Computed values

With HSE06 (relaxed in HSE06), we obtain for an interstitial H2O (molecular or as 2 OH) in low-density amorphous InGaZnO₄ (ρ = 4.75 g/cm³) (at a site beside a void where it rests at charge 0 as two hydroxyls, with O bonded to In at 2.08 Å, In at 2.10 Å, and O bonded to In at 2.03 Å, Fermi level at the conduction band minimum, against water vapour) (remark: a learned potential made the glass; not checked against measurements, and a related check on crystals missed; without dispersion; one site in one model) an E^f (q = 0) of -1.65 eV.
With r2SCAN+rVV10, we obtain for H2O adsorbed on a full inhibitor layer of acetic acid (bound by AcOH → C2H3O* + O* + ½ H2; 3.9 per nm²) on bare Mo(110) surface (lateral cell area: 1.54 nm²) a Δμ per cell on adsorption (positive for positive end outward) of -0.24 e Å, a work function change ΔΦ on adsorption of 0.28 eV, a zero-point vibrational energy correction to E_ads of 0.08 eV and an entropy change on adsorption (harmonic approximation, 250 °C, 1 bar) of -125 J/(mol K).